tetragonal ZnF2(110)/tetragonal ScVO4(101) heterojunction, fit 3 / r²SCAN+rVV10 with HSE06 band edges / ΔE_v (film relative to the substrate): -2.07 eV / ΔE_c (film relative to the substrate): -0.0530 eV
fcc Cu(111) on cubic KCl(100) / r²SCAN+rVV10 (remark: this method failed a lab check: work of separation) / work of separation W_sep: 0.379 J/m2
PbSnO3/SrxCa1−xSnO3 (x = 0.5) heterojunction, coherently strained to (001)-oriented PbSnO3 / a dielectric-dependent hybrid + SOC / ΔE_v (first layer relative to the second layer): 1.28 eV / calculated bandgap of the first layer: 3.00 eV / calculated bandgap of the second layer: 4.33 eV
Pm-3m TiRe(100) on Pnma Nb2C(201) / r²SCAN+rVV10 / work of separation W_sep: 6.60 J/m2 / shortest film–substrate distance: 2.03 Å / work function difference (film minus the substrate): 0.795 eV
Tm contact on GaP(110) / r2SCAN / areal energy density of the interface: -2.66 J/m2
cubic PbSe(110) on wolframite-type InNbO4(110) / r²SCAN+rVV10 / work of separation W_sep: 0.668 J/m2 / shortest film–substrate distance: 2.32 Å / interface dipole potential: -0.126 eV
hexagonal Ti2AlC(0001) on orthorhombic Ca2Sn(100) / r²SCAN+rVV10 / shortest film–substrate distance: 2.85 Å / interface dipole potential: 2.80 eV
C2/m CuAl(001) on Pm-3m RuAl(110), fit 4 / r²SCAN+rVV10 / work of separation W_sep: 3.63 J/m2 / shortest film–substrate distance: 2.38 Å / work function difference (film minus the substrate): -0.756 eV
hexagonal Mg(10-11) contact on tetragonal ScPO4(110), fit 2 / r²SCAN+rVV10 with HSE06 band edges (remark: this method failed a lab check: a barrier's change between two metals on one substrate) / Schottky barrier to the conduction band: 1.33 eV / Schottky barrier to the valence band: 5.38 eV
wolframite-type ZnWO4(110) on cubic InP(110) / r²SCAN+rVV10 / work of separation W_sep: 0.705 J/m2 / shortest film–substrate distance: 1.66 Å / interface dipole potential: 0.952 eV
film of Ir(001) on CuAlO2(01−12) / r²SCAN+rVV10 with HSE06 band edges / Schottky barrier to the conduction band: 2.24 eV
orthorhombic PbBr2(001)/tetragonal BaTiO3(100) heterojunction / r²SCAN+rVV10 with HSE06 band edges / ΔE_v (film relative to the substrate): 0.650 eV / ΔE_c (film relative to the substrate): 0.878 eV